HSE06 run on BiK2Rb (Fm-3m) finished: calculated least direct gap = 0.83 eV, calculated band gap with spin-orbit coupling = 0.35 eV, calculated least direct gap with spin-orbit coupling = 0.35 eV
HSE06 run on AuGdSe3Sr (Cmcm) finished: calculated least direct gap = 2.00 eV, calculated band gap with spin-orbit coupling = 1.89 eV
HSE06 run on Br6InLiZr (P-31c) finished: calculated least direct gap = 2.33 eV, calculated band gap with spin-orbit coupling = 2.10 eV
HSE06 run on Ca4NH5 (Immm) finished: calculated least direct gap = 2.49 eV, calculated band gap with spin-orbit coupling = 2.44 eV
HSE06 run on C12H20O5 (C2) finished: calculated least direct gap = 5.84 eV, calculated band gap with spin-orbit coupling = 5.82 eV
HSE06 run on C12H34Cl2N2O2 (P-1) finished: calculated least direct gap = 7.13 eV, calculated band gap with spin-orbit coupling = 7.03 eV
HSE06 run on Ba4O12Re2Ru (R-3m) finished: calculated least direct gap = 1.11 eV, calculated band gap with spin-orbit coupling = 1.00 eV, calculated least direct gap with spin-orbit coupling = 1.00 eV
HSE06 run on Na2PtH2F8 (C2/m) finished: calculated least direct gap = 4.77 eV, calculated band gap with spin-orbit coupling = 4.58 eV, calculated least direct gap with spin-orbit coupling = 4.58 eV